## orthorhombic Hf₂Sc₅N₇ in Immm
GGA-PBEsol results
density: 7.22 g/cm^3
formation energy ΔE_cp relative to the most competing phases: 0 meV atom⁻¹
Fermi-level density of states: 0.16 per eV per atom

## monoclinic SnIn₃ZnN₅ in P2₁
r2SCAN+rVV10 results
net spin moment: 0.00 μ_B/atom

## rhombohedral Ga₄ZnON₄ in R3m
HSE results
calculated direct band gap: 2.58 eV
calculated band gap in the presence of spin-orbit coupling: 2.57 eV

## cubic Tl₃AsSe₃ in P2₁3, temperature: 600, bands: hse06, carriers: holes, doping: 19
strained cells' stresses (r2SCAN+rVV10) results
longitudinal elastic constant supplied to AMSET: 37 GPa